First-principles data

Compound & Space group & System & Method & Remark & Result \\
\hline
potassium sodium gallium oxide (KNa2GaO3) & Pnma, No. 62 & - & r²SCANh & without LO-TO splitting & highest Γ-point phonon frequency 766 cm^-1 \\
manganese oxide (Mn3O4) & I41/amd, No. 141 & wavelength: 671 & HSE06 with independent particles, at 671 nm & - & real part of the refractive index at 671 nm from HSE06 bands (provided the direct gap exceeds the photon energy) 2.16; optical birefringence at λ = 671 nm calculated from HSE06 bands (provided ħω is below the direct bandgap) 0.306 \\
CdAg2SiTe4 & I-4, No. 82 & - & r²SCAN+rVV10 & - & V/N 31.0 A^3/atom \\
ytterbium copper tungsten oxide (YbCuW2O8) & P2/c, No. 13 & - & HSE06 & - & calculated band gap 1.83 eV \\
bismuth gallium sulfide (Bi4Ga2S9) & P-3c1, No. 165 & - & HSE06+D3 & - & calculated lowest direct bandgap 1.10 eV; density 6.04 g/cc; ΔE vs. competing phases 148 meV/atom \\
Ni3(O2)4 & R-3 & - & r2SCAN & - & shear elastic modulus 82 GPa; tensile modulus 207 GPa \\
WCaSrBaO6 & Cm, No. 8 & - & HSE06 & - & calculated lowest direct bandgap 4.52 eV; calculated fundamental gap including spin–orbit effects 4.50 eV \\
intermetallic Hf2NbIn & Cmcm, No. 63 & - & r²SCAN+rVV10 & - & calculated band gap 0.00 eV \\